monoclinic TiS3(001) on top of cubic NaBr(110) was studied in r²SCAN+rVV10, where its work of separation equals 0.260 J/m², its shortest distance across equals 3.09 Å and its interface dipole equals -0.0693 eV.
TeO2 on InSe was studied in HSE06 with r²SCAN's spin-orbit shift, where its computed lower sheet's gap equals 2.39 eV and its computed upper sheet's gap equals 3.67 eV.
Within r²SCAN+rVV10, face-centered cubic Au(111) on top of tetragonal FeGa3(111) is found to have a shortest distance across of 2.45 Å and an interface dipole of 0.892 eV.
Within r²SCAN+rVV10, tetragonal SrWO4(001) on top of tetragonal LiOH(001) is found to have a work of separation of 0.301 J/m², a shortest distance across of 1.74 Å and an interface dipole of 0.931 eV.
face-centered cubic Al(111) on α-Bi2Ti4O11(20-1), coincidence cell 3 was studied in r²SCAN+rVV10 with HSE06 band edges (remark: this method failed a lab check: a barrier's change between two metals on one substrate), where its electron barrier equals 0.796 eV and its hole barrier equals 2.76 eV.
Within r²SCAN+rVV10 with HSE06 band edges, cubic PbS(100)/cubic PbSe(100) is found to have a valence offset (film less substrate) of -0.0253 eV and a conduction offset (film less substrate) of 0.107 eV.
tetragonal Mo2N(001) on top of L-Mg2NF(001) was studied in r²SCAN+rVV10 (remark: this method failed a lab check: work of separation), where its work of separation equals 2.24 J/m².
Within r²SCAN+rVV10, a bilayer of SnBi2Se4 (remark: this method failed a lab check: work of separation) is found to have a work of separation of 0.302 J/m².
monoclinic Nb2Se3(10-1) on top of cubic YN(100) was studied in r²SCAN+rVV10, where its shortest distance across equals 2.91 Å and its interface dipole equals 1.28 eV.
Within r²SCAN+rVV10 with HSE06 band edges, monoclinic HfZrO4(001) [ferroelectric hafnia (100)]/tetragonal Ba4As2O(001) is found to have a valence offset (film less substrate) of -3.58 eV and a conduction offset (film less substrate) of 1.01 eV.
Fm-3m Cu(110) on Cmcm CaSO4(001), fit 3 was studied in r²SCAN+rVV10 (remark: this method failed a lab check: work of separation), where its work of separation equals 0.517 J/m².
Fe(110) on ZnAl2O4(001) (spinel structure) was studied in r²SCAN+rVV10 (remark: this method failed a lab check: a work of adhesion's change between two substrates), where its work of separation equals 1.19 J/m², its work of adhesion (at most twice the metal's surface energy) equals 1.19 J/m² and its contact angle equals 125 degrees.